## an interstitial O2 molecule in amorphous Ga2O3, at a site beside a void where it rests at charge 0 as a triplet O2 molecule, with O bonded to no metal, and O bonded to no metal, Fermi level at the conduction band minimum, against O2 gas
HSE06 (relaxed in HSE06) results
remark: a learned potential made the glass; not checked against measurements, and a related check on crystals missed; without dispersion; one site in one model
ΔE_f (charge 0): 0.14 eV
ΔE_f (charge -1): -0.05 eV
ΔE_f (charge -2): -0.87 eV

## SiI₃(ads) on TiSi(210) (Si-term., b < c < a)
r2SCAN+rVV10//rev-vdW-DF2 results
remark: the same calculation in rev-vdW-DF2 missed its lab check; an adsorbate has partly split; some starts fell apart, so it may be short-lived
formation energy w.r.t. HI(g) + SiH₄(g) + H₂(g): -4.08 eV

## CH₂CCCHCHCHC on Rh(211)
RPBE//rev-vdW-DF2 results
remark: the same calculation in rev-vdW-DF2 missed its lab check
E_f (vs. CH₄(g), H₂(g)): 8.64 eV

## F on O's site in amorphous Ga-Zn oxide (Ga:Zn = 1:2), at an O site originally bonded to Zn at 1.95 Å, Zn at 1.97 Å, Zn at 2.00 Å, Zn at 2.02 Å, Fermi level at the conduction band minimum, against ½F2 and ½O2
HSE06 (relaxed in HSE06) results
remark: a learned potential made the glass; not checked against measurements; one site in one model; includes a lasting rearrangement of the glass
ΔE_f (charge -1): 0.73 eV